DFT results

NbW2S3Se3, two-dimensional structure by DFT (r2SCAN) => density of states N(E) averaged over approximately EF ± 0.2 eV 0.417 states/eV per atom
Pt3Li3Sn2 (Pmm2) by DFT (PBE) => density of states N(E) averaged over approximately EF ± 0.2 eV 0.282 states/eV per atom
dyscrasite (Ag3Sb) (Pmm2), applied [001]–[010] shear of +1.5% by DFT (r2SCAN) => density of states N(E) averaged over approximately EF ± 0.2 eV 0.275 states/eV per atom, avg. Fermi velocity vF 9.607 10⁵ m/s, E(ε) − E(0) 0.415 meV atom⁻¹, shear stress component 0.435 GPa
orthorhombic TiRuO4 (Cmmm), applied [001]–[010] shear of +2.4% by DFT (PBEsol) => density of states N(E) averaged over approximately EF ± 0.2 eV 0.688 states/eV per atom, E(ε) − E(0) 1.932 meV atom⁻¹, shear stress component 2.463 GPa
CoPdNi2Ge4 (Pm), +1.5% uniaxial strain along [100] by DFT (PBEsol) => density of states N(E) averaged over approximately EF ± 0.2 eV 0.309 states/eV per atom, E(ε) − E(0) 0.796 meV atom⁻¹, σ_uniaxial (tensile > 0) 1.525 GPa
VAlO3 (R32), +3% uniaxial strain along [11-20], other dimensions held by DFT (PBEsol) => density of states N(E) averaged over approximately EF ± 0.2 eV 0.498 states/eV per atom, spin polarization ratio near the Fermi energy 100 %, largest on-site spin moment 1.471 μB, E(ε) − E(0) 9.785 meV atom⁻¹, σ_uniaxial (tensile > 0) 11.29 GPa
hexagonal AsTe (P6_3/mmc), initialized in the NiAs-type phase by DFT (r2SCAN) => density of states N(E) averaged over approximately EF ± 0.2 eV 0.551 states/eV per atom, avg. Fermi velocity vF 9.110 10⁵ m/s
orthorhombic Ni3Cu3Sn2 (Amm2) by DFT (PBEsol) => density of states N(E) averaged over approximately EF ± 0.2 eV 0.514 states/eV per atom
B20 RhSn by DFT-LDA (remark: doubtful) => density of states N(E) averaged over approximately EF ± 0.2 eV 0.233 states/eV per atom
Au3CuSn4 (P2/m), +3% uniaxial strain along [001] by DFT (PBEsol) => density of states N(E) averaged over approximately EF ± 0.2 eV 0.342 states/eV per atom, E(ε) − E(0) 2.080 meV atom⁻¹, σ_uniaxial (tensile > 0) 1.162 GPa
Co3InN (Pm-3m) by DFT (PBEsol) => density of states N(E) averaged over approximately EF ± 0.2 eV 0.663 states/eV per atom, spin polarization ratio near the Fermi energy -30.82 %, largest on-site spin moment 0.867 μB, polarization-averaged intraband plasma energy 3.361 eV, ⟨ρλ⟩ (orientational average) 12.53 10⁻¹⁶ Ω m²
rhombohedral PtCu3 (R-3m) by DFT-LDA => density of states N(E) averaged over approximately EF ± 0.2 eV 0.334 states/eV per atom, avg. Fermi velocity vF 8.665 10⁵ m/s